## a-InGaZnO (In:Ga:Zn = 2:1:2), O atom (bonded to 2 In and 1 Ga; to 2 In, 1 Ga and 1 Zn without the defect; 2.80 Å from the defect) at an O vacancy holding two H (charge 0; as two H on metals; the missing O was bonded to 3 In and 1 Ga; nearest metals Ga at 1.9 Å, In at 2.3 Å, In at 2.6 Å, In at 2.6 Å and Ga at 3.3 Å)
r²SCAN results
remark: not checked against measurements; a learned potential made the glass; with the core hole its sign may differ
ΔE_B(O 1s, initial state) with respect to the pristine-film O average: -0.15 eV
ΔE_B(O 1s, initial state) with respect to the same site in the defect-free cell: -0.10 eV

## a-InGaZnO (In:Ga:Zn = 3:1:1), O atom (bonded to 3 In and 1 Ga; to 2 In and 1 Ga without the defect; 3.95 Å from the defect) at an O vacancy holding one H (charge -1; as H on metal; the missing O was bonded to 2 In and 2 Zn; nearest metals Zn at 2.0 Å, In at 2.3 Å, In at 2.4 Å, Ga at 2.5 Å and Zn at 2.6 Å)
r²SCAN results
remark: not checked against measurements; a learned potential made the glass; it may ionize in a larger cell; metals trap two of the electrons, and in HSE06 such forms are almost never as stable as charge +1; without the cell's charged background, about 0.2 eV higher per unit of positive charge; with the core hole its sign may differ
ΔE_B(O 1s, initial state) with respect to the pristine-film O average: -0.24 eV
ΔE_B(O 1s, initial state) with respect to the same site in the defect-free cell: 0.26 eV

## a-InGaZnO (In:Ga:Zn = 5:1:3), O atom (bonded to 4 In; 3.53 Å from the defect) at an O vacancy (charge 0; the missing O was bonded to 2 In and 2 Zn; nearest metals Zn at 1.7 Å, Zn at 1.8 Å, In at 2.4 Å, In at 2.7 Å and Zn at 2.7 Å)
r²SCAN results
remark: not checked against measurements; a learned potential made the glass; with the core hole its sign may differ
ΔE_B(O 1s, initial state) with respect to the pristine-film O average: -0.01 eV
ΔE_B(O 1s, initial state) with respect to the same site in the defect-free cell: 0.02 eV

## amorphous InGaZnO4 with a low mass density of 5.53 g cm⁻³, O atom (bonded to 1 In, 1 Ga and 2 Zn; 2.61 Å from the defect) at an O vacancy holding one H (charge -1; as H on metal; the missing O was bonded to 2 In and 1 Ga; nearest metals In at 1.9 Å, Ga at 1.9 Å, In at 2.1 Å, Zn at 3.9 Å and Zn at 3.9 Å)
r²SCAN results
remark: not checked against measurements; a learned potential made the glass; metals trap two of the electrons, and in HSE06 such forms are almost never as stable as charge +1; without the cell's charged background, about 0.2 eV higher per unit of positive charge; with the core hole its sign may differ
ΔE_B(O 1s, initial state) with respect to the pristine-film O average: -0.09 eV
ΔE_B(O 1s, initial state) with respect to the same site in the defect-free cell: -0.41 eV

## amorphous Ga-Zn-O with Ga:Zn = 1:5, O atom (bonded to 4 Zn; 3.27 Å from the defect) at an O vacancy (charge 0; the missing O was bonded to 4 Zn; nearest metals Zn at 1.4 Å, Zn at 1.9 Å, Zn at 1.9 Å, Ga at 3.3 Å and Zn at 3.5 Å)
r²SCAN results
remark: not checked against measurements; a learned potential made the glass; with the core hole its sign may differ
ΔE_B(O 1s, initial state) with respect to the pristine-film O average: 0.11 eV
ΔE_B(O 1s, initial state) with respect to the same site in the defect-free cell: -0.51 eV

## a-InGaZnO (In:Ga:Zn = 1:2:1), O atom (bonded to 3 Ga and 1 Zn; 3.54 Å from the defect) at interstitial H (charge -1; as H on metal; nearest metals Ga at 1.7 Å, Zn at 1.7 Å, Ga at 2.5 Å, Zn at 2.7 Å and Ga at 3.0 Å)
r²SCAN results
remark: not checked against measurements; a learned potential made the glass; usually not the lowest form at this charge; includes a lasting rearrangement of the glass; without the cell's charged background, about 0.2 eV higher per unit of positive charge; with the core hole its sign may differ
ΔE_B(O 1s, initial state) with respect to the pristine-film O average: 0.05 eV
ΔE_B(O 1s, initial state) with respect to the same site in the defect-free cell: 0.10 eV

## a-InGaZnO (In:Ga:Zn = 5:1:6), O atom (bonded to 3 In and 1 Ga; 3.23 Å from the defect) at an O vacancy holding one H (charge +1; as H on metal; the missing O was bonded to 2 In and 2 Zn; nearest metals Zn at 2.0 Å, In at 2.2 Å, Zn at 2.2 Å, In at 2.3 Å and Ga at 3.7 Å)
r²SCAN results
remark: not checked against measurements; a learned potential made the glass; without the cell's charged background, about 0.2 eV higher per unit of positive charge; with the core hole its sign may differ
ΔE_B(O 1s, initial state) with respect to the pristine-film O average: 0.54 eV
ΔE_B(O 1s, initial state) with respect to the same site in the defect-free cell: 0.10 eV

## a-InGaZnO (In:Ga:Zn = 1:4:1), O atom (bonded to 3 Ga; 3.79 Å from the defect) (the 2nd highest in shift of 3 such) at interstitial H (charge -1; as a hydroxyl; nearest metals Ga at 2.4 Å, In at 2.4 Å, Ga at 2.6 Å, Ga at 2.7 Å and Ga at 3.3 Å)
r²SCAN results
remark: not checked against measurements; a learned potential made the glass; metals trap two of the electrons, and in HSE06 such forms are almost never as stable as charge +1; includes a lasting rearrangement of the glass; without the cell's charged background, about 0.2 eV higher per unit of positive charge; with the core hole its sign may differ
ΔE_B(O 1s, initial state) with respect to the pristine-film O average: -0.01 eV
ΔE_B(O 1s, initial state) with respect to the same site in the defect-free cell: -0.17 eV

## amorphous In-Zn-O with In:Zn = 1:1, O atom (bonded to 2 In and 2 Zn; 3.15 Å from the defect) at an O vacancy holding two H (charge +2; as one H on metal and a hydroxyl; the missing O was bonded to 4 In; nearest metals In at 2.0 Å, In at 2.1 Å, In at 2.4 Å, In at 2.6 Å and In at 3.5 Å)
r²SCAN results
remark: not checked against measurements; a learned potential made the glass; without the cell's charged background, about 0.2 eV higher per unit of positive charge; with the core hole its sign may differ
ΔE_B(O 1s, initial state) with respect to the pristine-film O average: 0.37 eV
ΔE_B(O 1s, initial state) with respect to the same site in the defect-free cell: 0.12 eV

## amorphous Ga-Zn-O with Ga:Zn = 2:1, O atom (bonded to 2 Ga and 1 Zn; 3.99 Å from the defect) at interstitial H (charge -1; as a hydroxyl; nearest metals Ga at 2.4 Å, Ga at 2.4 Å, Ga at 2.5 Å, Ga at 2.5 Å and Ga at 2.6 Å)
r²SCAN results
remark: not checked against measurements; a learned potential made the glass; metals trap two of the electrons, and in HSE06 such forms are almost never as stable as charge +1; without the cell's charged background, about 0.2 eV higher per unit of positive charge; with the core hole its sign may differ
ΔE_B(O 1s, initial state) with respect to the pristine-film O average: 0.14 eV
ΔE_B(O 1s, initial state) with respect to the same site in the defect-free cell: 0.06 eV

## amorphous Ga-Zn-O with Ga:Zn = 5:1, O atom (bonded to 3 Ga; 2.52 Å from the defect) at interstitial H (charge -1; as H on metal; nearest metals Ga at 1.5 Å, Ga at 1.8 Å, Ga at 3.0 Å, Ga at 3.1 Å and Ga at 3.2 Å)
r²SCAN results
remark: not checked against measurements; a learned potential made the glass; usually not the lowest form at this charge; without the cell's charged background, about 0.2 eV higher per unit of positive charge; with the core hole its sign may differ
ΔE_B(O 1s, initial state) with respect to the pristine-film O average: -0.15 eV
ΔE_B(O 1s, initial state) with respect to the same site in the defect-free cell: -0.42 eV

## amorphous In-Zn-O with In:Zn = 2:1, O atom (bonded to 2 In and 2 Zn; 2.74 Å from the defect) at interstitial H (charge +1; as a hydroxyl; nearest metals Zn at 2.3 Å, In at 2.6 Å, In at 2.6 Å, Zn at 2.6 Å and In at 2.9 Å)
r²SCAN results
remark: not checked against measurements; a learned potential made the glass; without the cell's charged background, about 0.2 eV higher per unit of positive charge; with the core hole its sign may differ
ΔE_B(O 1s, initial state) with respect to the pristine-film O average: 0.01 eV
ΔE_B(O 1s, initial state) with respect to the same site in the defect-free cell: 0.06 eV